Formula	Space group	Case	Functional	Substitution energy [eV]
tetragonal AlY2Mg	P4/mmm	tin-on-aluminum substitution, substituted fraction x = 1/8	DFT-HSE06	-0.80